Calculated properties

1. ScReSn4 (space group I4/mcm): r2SCAN meta-GGA shear modulus 67 GPa, Young's modulus 164 GPa
2. BaBi₂F₈ (barium bismuth fluoride) (space group P1, no. 1): GGA-PBE volume 16 Å³ per atom
3. NaGa2H7 (space group P21): r2SCAN meta-GGA shear modulus 4.2 GPa, Young's modulus 10 GPa
4. AlMg₃BN₄ (space group P2/m, no. 10): HSE06 hybrid DFT calculated least direct gap 3.70 eV
5. BaInBi₂ intermetallic (space group Imm2, no. 44): GGA-PBE energy of formation -0.5 eV per atom
6. C15b SnCu₄Mg: GGA-PBE bulk modulus 101 GPa
7. pyrite-type rhodium dioxide: r2SCAN meta-GGA density 7.89 g/cm³, energy above competing phases 56 meV/atom, cohesive energy 4.61 eV/atom, states at Fermi level 0.33 per eV per atom [expt.: RhO2 (tetragonal, P42/mnm): density 7.2 g/cm³ (298 K)]
8. LaMgSnBr (lanthanum magnesium tin bromide) (space group P3̄m1, no. 164): r²SCAN+rVV10 volume 32 Å³ per atom